Calculated properties

- MgSiS3, atomically thin sheet, bilayer, parallel stacking, S over S: rev-vdW-DF2 (remark: doubtful) work function 5.16 eV
- Ti2Te2P, atomically thin sheet, double layer, interlayer rotation 180°, Te–Te eclipsed across the interface: SCAN work function 5.01 eV
- CoTe2, sheet, two layers, parallel, Te over Co: MS2 work function 5.24 eV
- carbon, atomically thin sheet, bilayer, 0° twist, C at the hollow site: r²SCAN (remark: doubtful) work function 4.35 eV
- tantalum diselenide, atomically thin sheet, double layer, interlayer rotation 180°, Se–Se eclipsed across the interface: SCAN work function 5.55 eV
- B2CTe, sheet, two layers, turned 180°, B over Te: r²SCAN (remark: doubtful) work function 2.95 eV
- HfSeTe, atomically thin sheet: PBE work function 4.84 eV
- CoI2, sheet, two layers, parallel, I over a deeper I: rev-vdW-DF2 work function 4.79 eV
- ZrTe2, sheet, two layers, parallel, Te over Zr: PBE work function 4.79 eV
- PbGeSe2Te, sheet: LDA (remark: doubtful) work function 5.96 eV
- GeSb2Se4, sheet, two layers, parallel, Se over Sb: rev-vdW-DF2 (remark: doubtful) work function 4.71 eV
- GST124, atomically thin sheet, bilayer, parallel stacking, Te over Te: TPSS (remark: doubtful) work function 4.15 eV
- SbNbC2, sheet, two layers, turned 180°, Sb over Nb: LDA work function 4.72 eV
- silicon, atomically thin sheet: SCAN (remark: doubtful) work function 4.68 eV
- tantalum(IV) sulfide, atomically thin sheet, bilayer, parallel stacking, S over S: LDA work function 6.19 eV
- GeSSe, atomically thin sheet, double layer, interlayer rotation 180°, S–S eclipsed across the interface: PBE+D3(BJ) (remark: doubtful) work function 5.53 eV